Relaxed structures from a DFT study of a neutral Sb atom on Si's site in clean Si(001)-2×1

They can include metastable forms and reference structures, such as a clean host or a free molecule. Learned potentials proposed many of the starting structures, and made any amorphous part.

A slab (H32SbSi223, net moment 1 μB), relaxed in r2SCAN+rVV10 with the first 64 atoms held:
256
Lattice="15.3748 0 0 0 15.3748 0 0 0 32.5" pbc="T T F"
H 1.133 1.922 6
H 2.711 1.922 6
H 4.977 1.922 6
H 6.554 1.922 6
H 8.82 1.922 6
H 10.398 1.922 6
H 12.664 1.922 6
H 14.242 1.922 6
H 1.133 5.766 6
H 2.711 5.766 6
H 4.977 5.766 6
H 6.554 5.766 6
H 8.82 5.766 6
H 10.398 5.766 6
H 12.664 5.766 6
H 14.242 5.766 6
H 1.133 9.609 6
H 2.711 9.609 6
H 4.977 9.609 6
H 6.554 9.609 6
H 8.82 9.609 6
H 10.398 9.609 6
H 12.664 9.609 6
H 14.242 9.609 6
H 1.133 13.453 6
H 2.711 13.453 6
H 4.977 13.453 6
H 6.554 13.453 6
H 8.82 13.453 6
H 10.398 13.453 6
H 12.664 13.453 6
H 14.242 13.453 6
Si 0 1.922 6.968
Si 3.844 1.922 6.968
Si 7.687 1.922 6.968
Si 11.531 1.922 6.968
Si 0 5.766 6.968
Si 3.844 5.766 6.968
Si 7.687 5.766 6.968
Si 11.531 5.766 6.968
Si 0 9.609 6.968
Si 3.844 9.609 6.968
Si 7.687 9.609 6.968
Si 11.531 9.609 6.968
Si 0 13.453 6.968
Si 3.844 13.453 6.968
Si 7.687 13.453 6.968
Si 11.531 13.453 6.968
Si 0 0 8.327
Si 3.844 0 8.327
Si 7.687 0 8.327
Si 11.531 0 8.327
Si 0 3.844 8.327
Si 3.844 3.844 8.327
Si 7.687 3.844 8.327
Si 11.531 3.844 8.327
Si 0 7.687 8.327
Si 3.844 7.687 8.327
Si 7.687 7.687 8.327
Si 11.531 7.687 8.327
Si 0 11.531 8.327
Si 3.844 11.531 8.327
Si 7.687 11.531 8.327
Si 11.531 11.531 8.327
Si 1.922 0 9.681
Si 5.766 0 9.688
Si 9.609 0 9.68
Si 13.453 0 9.688
Si 1.922 3.844 9.681
Si 5.766 3.844 9.688
Si 9.609 3.844 9.681
Si 13.453 3.844 9.688
Si 1.922 7.688 9.681
Si 5.766 7.687 9.688
Si 9.609 7.687 9.681
Si 13.453 7.688 9.688
Si 1.922 11.531 9.681
Si 5.766 11.531 9.688
Si 9.609 11.531 9.68
Si 13.452 11.531 9.688
Si 1.922 1.922 11.037
Si 5.766 1.922 11.049
Si 9.609 1.922 11.036
Si 13.453 1.922 11.05
Si 1.922 5.766 11.036
Si 5.766 5.765 11.049
Si 9.609 5.765 11.036
Si 13.452 5.766 11.049
Si 1.922 9.609 11.036
Si 5.766 9.609 11.049
Si 9.609 9.609 11.036
Si 13.452 9.609 11.05
Si 1.922 13.453 11.036
Si 5.766 13.453 11.049
Si 9.609 13.453 11.035
Si 13.451 13.453 11.048
Si 0.008 1.921 12.402
Si 3.837 1.922 12.402
Si 7.696 1.921 12.402
Si 11.523 1.922 12.402
Si 0.008 5.766 12.4
Si 3.836 5.766 12.401
Si 7.696 5.765 12.402
Si 11.522 5.765 12.402
Si 0.008 9.609 12.401
Si 3.837 9.61 12.401
Si 7.696 9.609 12.402
Si 11.522 9.61 12.402
Si 0.007 13.452 12.398
Si 3.837 13.453 12.401
Si 7.696 13.453 12.401
Si 11.521 13.453 12.401
Si 3.831 0 13.761
Si 7.697 -0.001 13.761
Si 11.514 0 13.76
Si 0.015 3.844 13.76
Si 3.836 3.844 13.761
Si 7.705 3.843 13.76
Si 11.522 3.844 13.761
Si 0.008 7.687 13.76
Si 3.829 7.688 13.76
Si 7.697 7.687 13.761
Si 11.514 7.687 13.76
Si 0.013 11.532 13.759
Si 3.836 11.532 13.761
Si 7.704 11.531 13.76
Si 11.52 11.532 13.761
Si 0.009 15.372 13.758
Si 5.764 0 15.096
Si 9.605 -0.001 15.148
Si 1.926 3.844 15.143
Si 5.772 3.843 15.093
Si 9.614 3.843 15.148
Si 13.457 3.844 15.095
Si 1.918 7.688 15.143
Si 5.762 7.688 15.094
Si 9.605 7.688 15.147
Si 13.447 7.687 15.092
Si 1.924 11.534 15.141
Si 5.772 11.533 15.094
Si 9.612 11.532 15.148
Si 13.455 11.532 15.094
Si 1.919 15.372 15.141
Si 13.448 15.372 15.09
Si 5.771 1.923 16.444
Si 13.454 1.918 16.438
Si 5.768 5.765 16.442
Si 13.45 5.767 16.442
Si 5.766 9.611 16.441
Si 13.447 9.608 16.441
Si 5.77 13.453 16.446
Si 13.452 13.453 16.443
Si 1.92 1.919 16.508
Si 9.611 1.921 16.518
Si 1.92 5.766 16.513
Si 9.611 5.765 16.518
Si 1.914 9.613 16.508
Si 9.608 9.609 16.518
Si 1.926 13.453 16.514
Si 9.61 13.453 16.52
Si 3.88 1.915 17.827
Si 7.653 1.921 17.845
Si 11.575 1.913 17.836
Si 15.337 1.917 17.833
Si 3.883 5.766 17.834
Si 7.651 5.765 17.84
Si 11.569 5.767 17.844
Si 15.335 5.766 17.835
Si 3.874 9.622 17.825
Si 7.648 9.613 17.841
Si 11.566 9.608 17.842
Si 15.331 9.611 17.832
Si 3.886 13.454 17.84
Si 7.652 13.455 17.846
Si 11.569 13.453 17.842
Si 15.34 13.453 17.832
Si 3.933 0.003 19.197
Si 7.663 0.002 19.209
Si 3.868 3.836 19.183
Si 7.621 3.847 19.205
Si 11.578 3.836 19.189
Si 15.293 3.84 19.188
Si 3.904 7.7 19.175
Si 7.651 7.687 19.197
Si 11.599 7.688 19.208
Si 15.327 7.69 19.192
Si 3.878 11.533 19.2
Si 7.613 11.531 19.205
Si 11.565 11.529 19.2
Si 15.296 11.532 19.19
Si 11.611 15.372 19.205
Si 15.349 15.371 19.194
Si 1.959 -0.001 20.434
Si 1.889 3.836 20.43
Si 9.605 3.821 20.442
Si 1.936 7.694 20.426
Si 1.891 11.532 20.435
Si 9.586 11.533 20.448
Si 9.643 0.001 20.459
Si 9.622 7.703 20.46
Si 5.774 7.723 20.642
Si 5.801 0.007 20.676
Si 5.728 3.814 20.653
Si 13.431 3.838 20.668
Si 13.474 7.687 20.676
Si 5.738 11.537 20.675
Si 13.43 11.534 20.664
Si 13.492 15.366 20.665
Si 1.884 5.767 21.746
Si 9.708 5.751 21.733
Si 1.934 1.92 21.769
Si 9.64 1.92 21.796
Si 1.92 9.609 21.765
Si 9.613 9.62 21.795
Si 1.927 13.453 21.77
Si 9.615 13.45 21.781
Si 5.591 5.779 21.971
Si 5.783 1.921 22.097
Si 13.473 1.912 22.061
Si 13.452 5.758 22.072
Si 5.759 9.616 22.084
Si 13.46 9.617 22.066
Si 13.46 13.448 22.072
Si 5.771 13.46 22.077
Si 3.742 1.815 23.322
Si 11.461 1.798 23.31
Si 0.12 2.023 23.307
Si 7.831 1.999 23.328
Si 0.099 5.658 23.31
Si 11.436 5.836 23.33
Si 3.657 5.884 23.311
Si 3.724 9.505 23.315
Si 11.44 9.527 23.317
Si 0.11 9.719 23.312
Si 7.791 9.79 23.325
Si 0.115 13.346 23.312
Si 7.802 13.355 23.312
Si 11.433 13.545 23.31
Si 3.739 13.564 23.315
Sb 7.745 5.664 23.423
Si 2.833 3.833 24.05
Si 0.983 7.689 24.047
Si 2.852 11.538 24.049
Si 10.538 11.54 24.048
Si 8.709 15.354 24.026
Si 10.627 3.796 24.11
Si 8.797 7.878 24.12
Si 0.998 15.372 24.051
Si 3.219 0 24.775
Si 0.615 3.841 24.766
Si 3.201 7.697 24.784
Si 11.006 7.697 24.783
Si 0.632 11.532 24.768
Si 8.319 11.574 24.794
Si 10.92 15.36 24.756
Si 8.425 3.644 24.977

A slab (H32SbSi223, net moment 1 μB), relaxed in r2SCAN+rVV10 with the first 64 atoms held:
256
Lattice="15.3748 0 0 0 15.3748 0 0 0 32.5" pbc="T T F"
H 1.133 1.922 6
H 2.711 1.922 6
H 4.977 1.922 6
H 6.554 1.922 6
H 8.82 1.922 6
H 10.398 1.922 6
H 12.664 1.922 6
H 14.242 1.922 6
H 1.133 5.766 6
H 2.711 5.766 6
H 4.977 5.766 6
H 6.554 5.766 6
H 8.82 5.766 6
H 10.398 5.766 6
H 12.664 5.766 6
H 14.242 5.766 6
H 1.133 9.609 6
H 2.711 9.609 6
H 4.977 9.609 6
H 6.554 9.609 6
H 8.82 9.609 6
H 10.398 9.609 6
H 12.664 9.609 6
H 14.242 9.609 6
H 1.133 13.453 6
H 2.711 13.453 6
H 4.977 13.453 6
H 6.554 13.453 6
H 8.82 13.453 6
H 10.398 13.453 6
H 12.664 13.453 6
H 14.242 13.453 6
Si 0 1.922 6.968
Si 3.844 1.922 6.968
Si 7.687 1.922 6.968
Si 11.531 1.922 6.968
Si 0 5.766 6.968
Si 3.844 5.766 6.968
Si 7.687 5.766 6.968
Si 11.531 5.766 6.968
Si 0 9.609 6.968
Si 3.844 9.609 6.968
Si 7.687 9.609 6.968
Si 11.531 9.609 6.968
Si 0 13.453 6.968
Si 3.844 13.453 6.968
Si 7.687 13.453 6.968
Si 11.531 13.453 6.968
Si 0 0 8.327
Si 3.844 0 8.327
Si 7.687 0 8.327
Si 11.531 0 8.327
Si 0 3.844 8.327
Si 3.844 3.844 8.327
Si 7.687 3.844 8.327
Si 11.531 3.844 8.327
Si 0 7.687 8.327
Si 3.844 7.687 8.327
Si 7.687 7.687 8.327
Si 11.531 7.687 8.327
Si 0 11.531 8.327
Si 3.844 11.531 8.327
Si 7.687 11.531 8.327
Si 11.531 11.531 8.327
Si 1.922 0 9.681
Si 5.766 0 9.688
Si 9.609 0 9.68
Si 13.453 0 9.688
Si 1.922 3.844 9.68
Si 5.766 3.844 9.688
Si 9.609 3.844 9.68
Si 13.453 3.844 9.688
Si 1.922 7.687 9.681
Si 5.766 7.687 9.688
Si 9.61 7.687 9.681
Si 13.453 7.687 9.688
Si 1.922 11.531 9.68
Si 5.766 11.531 9.688
Si 9.609 11.531 9.68
Si 13.453 11.531 9.688
Si 1.922 1.922 11.036
Si 5.766 1.922 11.049
Si 9.61 1.922 11.036
Si 1.922 5.765 11.036
Si 5.766 5.765 11.049
Si 9.61 5.765 11.036
Si 13.453 5.765 11.05
Si 1.922 9.609 11.036
Si 5.766 9.609 11.049
Si 9.609 9.609 11.036
Si 13.453 9.609 11.05
Si 1.922 13.453 11.036
Si 5.766 13.453 11.049
Si 9.609 13.453 11.035
Si 13.451 13.453 11.049
Si 13.453 1.922 11.05
Si 0.008 1.922 12.402
Si 3.836 1.923 12.401
Si 7.696 1.921 12.402
Si 11.523 1.922 12.402
Si 0.008 5.765 12.401
Si 3.836 5.765 12.401
Si 7.696 5.765 12.401
Si 11.523 5.765 12.402
Si 0.008 9.609 12.401
Si 3.836 9.61 12.401
Si 7.696 9.609 12.402
Si 11.522 9.61 12.402
Si 0.007 13.453 12.399
Si 3.836 13.454 12.401
Si 7.696 13.453 12.401
Si 11.522 13.453 12.401
Si 3.83 0.001 13.76
Si 7.698 0 13.761
Si 11.514 0 13.76
Si 0.015 3.844 13.761
Si 3.835 3.844 13.761
Si 7.706 3.843 13.76
Si 11.523 3.844 13.762
Si 0.009 7.687 13.76
Si 3.828 7.688 13.759
Si 7.697 7.687 13.761
Si 11.514 7.687 13.76
Si 0.013 11.532 13.759
Si 3.834 11.532 13.76
Si 7.704 11.531 13.76
Si 11.52 11.532 13.761
Si 0.009 15.373 13.759
Si 5.763 0 15.094
Si 9.605 0 15.148
Si 1.926 3.843 15.146
Si 5.772 3.843 15.092
Si 9.614 3.843 15.148
Si 13.457 3.843 15.096
Si 1.918 7.688 15.144
Si 5.76 7.687 15.092
Si 9.605 7.687 15.147
Si 13.448 7.686 15.092
Si 1.923 11.535 15.142
Si 5.771 11.533 15.092
Si 9.612 11.532 15.148
Si 13.455 11.532 15.093
Si 1.919 15.373 15.143
Si 13.449 15.373 15.091
Si 5.771 1.923 16.443
Si 13.454 1.918 16.44
Si 5.767 5.765 16.439
Si 13.452 5.767 16.443
Si 5.764 9.61 16.438
Si 13.448 9.608 16.439
Si 5.768 13.453 16.443
Si 13.453 13.454 16.442
Si 1.919 1.919 16.512
Si 9.613 1.921 16.52
Si 1.921 5.766 16.515
Si 9.614 5.765 16.519
Si 1.914 9.613 16.509
Si 9.608 9.609 16.517
Si 1.925 13.454 16.516
Si 9.609 13.453 16.519
Si 3.882 1.915 17.829
Si 7.653 1.92 17.845
Si 11.575 1.916 17.84
Si 15.336 1.919 17.837
Si 3.884 5.765 17.834
Si 7.65 5.766 17.837
Si 11.572 5.764 17.845
Si 15.335 5.766 17.838
Si 3.875 9.622 17.825
Si 7.645 9.611 17.837
Si 11.568 9.605 17.84
Si 15.33 9.61 17.834
Si 3.887 13.453 17.841
Si 7.648 13.456 17.841
Si 11.57 13.456 17.84
Si 15.339 13.457 17.834
Si 3.933 0.001 19.198
Si 7.664 -0.001 19.207
Si 15.341 -0.001 19.199
Si 3.866 3.835 19.186
Si 7.62 3.848 19.199
Si 11.579 3.837 19.197
Si 15.288 3.842 19.192
Si 3.905 7.701 19.175
Si 7.655 7.687 19.195
Si 11.604 7.687 19.208
Si 15.324 7.69 19.195
Si 3.881 11.531 19.203
Si 7.607 11.531 19.197
Si 11.569 11.53 19.193
Si 15.297 11.534 19.188
Si 11.612 15.373 19.206
Si 1.957 0 20.432
Si 1.885 3.837 20.432
Si 9.597 3.823 20.439
Si 1.938 7.693 20.423
Si 1.892 11.532 20.434
Si 9.584 11.532 20.429
Si 9.643 0.004 20.458
Si 9.627 7.69 20.459
Si 5.777 7.725 20.64
Si 5.803 0.003 20.676
Si 13.486 0.003 20.676
Si 5.732 3.815 20.65
Si 13.433 3.839 20.681
Si 13.473 7.68 20.684
Si 5.743 11.535 20.679
Si 13.432 11.537 20.661
Si 9.743 5.746 21.742
Si 1.883 5.769 21.749
Si 1.927 1.918 21.772
Si 9.675 1.922 21.792
Si 1.924 9.608 21.764
Si 9.618 9.622 21.777
Si 9.616 13.443 21.773
Si 1.929 13.454 21.768
Si 5.589 5.779 21.966
Si 5.774 1.921 22.092
Si 13.443 1.917 22.085
Si 13.43 5.76 22.094
Si 5.769 9.612 22.091
Si 13.465 9.62 22.06
Si 13.462 13.45 22.069
Si 5.777 13.457 22.085
Si 3.736 1.81 23.323
Si 7.834 1.93 23.302
Si 11.427 1.941 23.34
Si 0.107 2.026 23.308
Si 0.093 5.658 23.31
Si 3.659 5.885 23.312
Si 3.728 9.502 23.318
Si 11.444 9.534 23.309
Si 0.114 9.718 23.311
Si 7.81 9.788 23.329
Si 0.117 13.349 23.311
Si 7.813 13.336 23.321
Si 3.739 13.564 23.316
Si 11.437 13.557 23.314
Sb 7.752 5.701 23.42
Si 11.421 5.724 23.367
Si 2.834 3.832 24.049
Si 0.984 7.686 24.048
Si 2.853 11.537 24.05
Si 8.753 15.32 24.045
Si 0.997 0.003 24.051
Si 8.857 7.891 24.135
Si 10.539 11.548 24.065
Si 8.786 3.642 24.622
Si 10.96 0.033 24.711
Si 11.057 7.671 24.733
Si 0.618 3.842 24.763
Si 11.134 3.818 24.762
Si 3.205 7.696 24.788
Si 0.634 11.533 24.766
Si 8.315 11.563 24.812
Si 3.219 15.372 24.781

A slab (H32SbSi223, net moment 1 μB), relaxed in r2SCAN+rVV10 with the first 64 atoms held:
256
Lattice="15.3748 0 0 0 15.3748 0 0 0 32.5" pbc="T T F"
H 1.133 1.922 6
H 2.711 1.922 6
H 4.977 1.922 6
H 6.554 1.922 6
H 8.82 1.922 6
H 10.398 1.922 6
H 12.664 1.922 6
H 14.242 1.922 6
H 1.133 5.766 6
H 2.711 5.766 6
H 4.977 5.766 6
H 6.554 5.766 6
H 8.82 5.766 6
H 10.398 5.766 6
H 12.664 5.766 6
H 14.242 5.766 6
H 1.133 9.609 6
H 2.711 9.609 6
H 4.977 9.609 6
H 6.554 9.609 6
H 8.82 9.609 6
H 10.398 9.609 6
H 12.664 9.609 6
H 14.242 9.609 6
H 1.133 13.453 6
H 2.711 13.453 6
H 4.977 13.453 6
H 6.554 13.453 6
H 8.82 13.453 6
H 10.398 13.453 6
H 12.664 13.453 6
H 14.242 13.453 6
Si 0 1.922 6.968
Si 3.844 1.922 6.968
Si 7.687 1.922 6.968
Si 11.531 1.922 6.968
Si 0 5.766 6.968
Si 3.844 5.766 6.968
Si 7.687 5.766 6.968
Si 11.531 5.766 6.968
Si 0 9.609 6.968
Si 3.844 9.609 6.968
Si 7.687 9.609 6.968
Si 11.531 9.609 6.968
Si 0 13.453 6.968
Si 3.844 13.453 6.968
Si 7.687 13.453 6.968
Si 11.531 13.453 6.968
Si 0 0 8.327
Si 3.844 0 8.327
Si 7.687 0 8.327
Si 11.531 0 8.327
Si 0 3.844 8.327
Si 3.844 3.844 8.327
Si 7.687 3.844 8.327
Si 11.531 3.844 8.327
Si 0 7.687 8.327
Si 3.844 7.687 8.327
Si 7.687 7.687 8.327
Si 11.531 7.687 8.327
Si 0 11.531 8.327
Si 3.844 11.531 8.327
Si 7.687 11.531 8.327
Si 11.531 11.531 8.327
Si 1.922 0 9.681
Si 5.766 0 9.688
Si 9.609 0 9.68
Si 13.453 0 9.688
Si 1.922 3.844 9.681
Si 5.766 3.844 9.688
Si 9.609 3.844 9.681
Si 13.453 3.844 9.688
Si 1.922 7.688 9.68
Si 5.766 7.687 9.688
Si 9.609 7.688 9.68
Si 13.453 7.688 9.688
Si 1.922 11.531 9.68
Si 5.766 11.531 9.688
Si 9.609 11.531 9.68
Si 13.453 11.531 9.688
Si 1.923 1.922 11.036
Si 5.766 1.922 11.049
Si 9.609 1.922 11.036
Si 13.453 1.922 11.05
Si 1.922 5.766 11.035
Si 5.766 5.766 11.05
Si 9.609 5.766 11.035
Si 13.452 5.766 11.049
Si 1.923 9.61 11.036
Si 5.766 9.609 11.05
Si 9.609 9.609 11.036
Si 13.453 9.609 11.05
Si 1.923 13.453 11.036
Si 5.766 13.453 11.049
Si 9.609 13.453 11.035
Si 13.451 13.453 11.049
Si 0.009 1.921 12.401
Si 3.837 1.922 12.402
Si 7.696 1.921 12.402
Si 11.522 1.922 12.402
Si 0.008 5.766 12.4
Si 3.836 5.766 12.402
Si 7.696 5.766 12.402
Si 11.522 5.766 12.401
Si 0.008 9.609 12.401
Si 3.836 9.61 12.402
Si 7.696 9.609 12.402
Si 11.522 9.61 12.402
Si 0.007 13.453 12.399
Si 3.837 13.452 12.402
Si 7.696 13.453 12.401
Si 11.521 13.453 12.401
Si 3.83 0 13.76
Si 7.697 -0.001 13.761
Si 11.513 0 13.76
Si 0.016 3.844 13.758
Si 3.835 3.844 13.76
Si 7.704 3.844 13.76
Si 11.521 3.844 13.761
Si 0.009 7.688 13.76
Si 3.828 7.688 13.761
Si 7.696 7.687 13.762
Si 11.513 7.688 13.76
Si 0.015 11.532 13.758
Si 3.837 11.531 13.762
Si 7.704 11.531 13.761
Si 11.52 11.532 13.762
Si 0.01 15.373 13.759
Si 9.604 -0.001 15.148
Si 1.925 3.844 15.144
Si 5.771 3.844 15.092
Si 9.613 3.844 15.147
Si 13.458 3.844 15.091
Si 1.917 7.688 15.146
Si 5.761 7.689 15.095
Si 9.604 7.689 15.148
Si 13.447 7.689 15.09
Si 1.925 11.533 15.143
Si 5.773 11.531 15.096
Si 9.612 11.531 15.149
Si 13.457 11.533 15.091
Si 1.919 15.371 15.143
Si 5.763 15.373 15.096
Si 13.448 15.373 15.089
Si 5.768 1.923 16.441
Si 13.454 1.92 16.435
Si 5.765 5.765 16.441
Si 13.452 5.767 16.438
Si 5.767 9.61 16.446
Si 13.449 9.611 16.438
Si 5.771 13.451 16.447
Si 13.454 13.454 16.441
Si 1.92 1.919 16.51
Si 9.609 1.922 16.517
Si 1.921 5.765 16.515
Si 9.608 5.766 16.518
Si 1.917 9.612 16.513
Si 9.605 9.609 16.52
Si 1.929 13.452 16.517
Si 9.609 13.453 16.52
Si 3.88 1.915 17.829
Si 7.649 1.923 17.841
Si 11.574 1.919 17.833
Si 15.335 1.917 17.832
Si 3.882 5.765 17.837
Si 7.646 5.768 17.84
Si 11.57 5.767 17.836
Si 15.333 5.767 17.835
Si 3.877 9.617 17.832
Si 7.647 9.609 17.848
Si 11.568 9.615 17.838
Si 15.33 9.612 17.834
Si 3.889 13.447 17.844
Si 7.652 13.45 17.848
Si 11.572 13.452 17.838
Si 15.341 13.455 17.832
Si 3.931 -0.001 19.195
Si 7.657 0.003 19.202
Si 11.616 0 19.194
Si 3.869 3.835 19.186
Si 7.61 3.848 19.201
Si 11.57 3.841 19.19
Si 15.289 3.84 19.187
Si 3.914 7.696 19.185
Si 7.65 7.683 19.207
Si 11.607 7.691 19.193
Si 15.332 7.69 19.194
Si 3.889 11.527 19.21
Si 7.613 11.528 19.212
Si 11.562 11.535 19.202
Si 15.297 11.535 19.189
Si 15.345 15.373 19.196
Si 9.645 0.006 20.436
Si 1.886 3.837 20.427
Si 9.59 3.838 20.437
Si 1.943 7.693 20.428
Si 9.64 7.709 20.444
Si 1.893 11.529 20.433
Si 1.958 15.372 20.432
Si 9.587 11.524 20.457
Si 5.797 0 20.674
Si 5.727 3.819 20.66
Si 13.425 3.839 20.666
Si 5.774 7.719 20.664
Si 13.473 7.691 20.669
Si 5.747 11.515 20.693
Si 13.43 11.54 20.661
Si 13.486 15.37 20.668
Si 1.885 5.765 21.747
Si 9.661 5.769 21.736
Si 1.925 1.919 21.766
Si 9.623 1.924 21.775
Si 1.925 9.609 21.77
Si 9.574 9.612 21.801
Si 1.924 13.451 21.766
Si 9.614 13.462 21.77
Si 5.624 5.768 22.003
Si 5.771 1.916 22.088
Si 13.46 1.916 22.067
Si 13.454 5.763 22.065
Si 5.802 9.605 22.123
Si 13.467 9.62 22.059
Si 5.768 13.453 22.075
Si 13.452 13.452 22.078
Si 3.732 1.81 23.321
Si 11.44 1.792 23.315
Si 0.112 2.023 23.31
Si 7.815 2.003 23.317
Si 0.098 5.657 23.31
Si 11.431 5.803 23.32
Si 3.663 5.876 23.311
Si 3.739 9.496 23.314
Si 11.441 9.579 23.293
Si 0.112 9.723 23.312
Si 0.112 13.344 23.311
Si 7.797 13.344 23.315
Si 3.735 13.554 23.313
Si 11.418 13.561 23.316
Si 7.841 9.592 23.371
Sb 7.768 5.808 23.465
Si 0.979 7.691 24.048
Si 2.853 11.525 24.05
Si 0.997 15.37 24.049
Si 8.696 15.353 24.043
Si 2.826 3.83 24.05
Si 10.541 3.787 24.077
Si 10.502 11.557 24.063
Si 10.616 7.713 24.435
Si 8.288 11.509 24.721
Si 0.607 3.84 24.77
Si 3.195 7.691 24.777
Si 0.631 11.534 24.773
Si 3.216 15.367 24.773
Si 10.913 15.367 24.777
Si 8.35 3.696 24.918
Si 8.284 7.874 24.988
